{"formula": "GdLiO2", "sg": "Pnma", "xc": "HSE", "magnetic moment per atom [μ_B/atom]": 1.75}
{"formula": "NiCo3", "sg": "Pm-3m", "xc": "GGA-PBEsol", "magnetic moment per atom [μ_B/atom]": 1.39}
{"formula": "hexagonal CsVCl3", "sg": "P63/mmc", "case": "(11-20) surface, 10.8 Å film", "xc": "GGA-PBEsol", "remark": "not the ground state", "magnetic moment per atom [μ_B/atom]": 0.45}
{"formula": "TiRuFeAl", "sg": "F-43m", "case": "(110) surface, 6.3 Å film", "xc": "GGA-PBEsol", "magnetic moment per atom [μ_B/atom]": 0.26}
{"formula": "GdNaSe2", "sg": "R-3m", "case": "(11-20) facet, film thickness 8.3 Å", "xc": "optPBE-vdW", "magnetic moment per atom [μ_B/atom]": 1.75}
{"formula": "MgMn2F6", "sg": "R-3", "case": "(0001) surface, 15.2 Å film", "xc": "r2SCAN+rVV10", "magnetic moment per atom [μ_B/atom]": 1.11}
{"formula": "CrRb2CsF6", "sg": "Fm-3m", "xc": "r2SCAN+rVV10", "magnetic moment per atom [μ_B/atom]": 0.30}
{"formula": "VNiO4", "sg": "C2/c", "case": "(110) facet, film thickness 4.5 Å", "xc": "EV93", "magnetic moment per atom [μ_B/atom]": 0.17}